First-principles data

| compound | symmetry | theory | remark | result |
|---|---|---|---|---|
| PrOF | P4/nmm, tetragonal | DFT-HSE06 | doubtful | calculated energy gap 2.8 eV |
| Sr2CuGa3 | P-6m2, hexagonal | DFT-PBEsol | - | compression modulus 46 GPa |